Computed values

| Compound | Case | Method | Remark | Result |
|---|---|---|---|---|
| heavily In-doped 4H-SiC (P6_3mc) with 2.08% substitution on the C sublattice (1.0×10²¹ cm⁻³) | neutral impurity under periodic boundary conditions, hexagonal-layer site surrounded by 4 Si, site-symmetry group 3m, cell held at the undoped r2SCAN lattice, without spin-orbit coupling | LAK on r2SCAN geometries | not checked against measurements; another form is close in energy, and other methods may prefer it | calculated mean energy of the second-lowest minority-spin impurity band in the gap (above the valence band edge) 1.88 eV; calculated bottom of the second-lowest minority-spin impurity band in the gap (above the valence band edge) 1.78 eV; calculated top of the second-lowest minority-spin impurity band in the gap (above the valence band edge) 1.95 eV; filling of the second-lowest minority-spin impurity band in the gap 50 %; share on In of the second-lowest minority-spin impurity band in the gap 32 %; proportion of the second-lowest in-gap impurity band localised on the neighbours of In (minority spin) 27 % |
| heavily N-doped 4H-SiC (P6_3mc) with 2.78% substitution on the Si sublattice (1.3×10²¹ cm⁻³) | ordered array of neutral impurities on quasi-cubic (k) sites, 4 nearest-neighbor C, pure host's r2SCAN lattice, local symmetry C1h, spin-orbit coupling neglected | TASK on r2SCAN geometries | not checked against measurements; another form is close in energy, and other methods may prefer it; the valence band edge is ill-defined | calculated mean energy of the second-lowest minority-spin impurity band in the gap (above the valence band edge) 2.18 eV; calculated bottom of the second-lowest minority-spin impurity band in the gap (above the valence band edge) 1.75 eV; calculated top of the second-lowest minority-spin impurity band in the gap (above the valence band edge) 2.43 eV; filling of the second-lowest minority-spin impurity band in the gap 0.0 %; share on N of the second-lowest minority-spin impurity band in the gap 30 %; proportion of the second-lowest in-gap impurity band localised on the neighbours of N (minority spin) 32 % |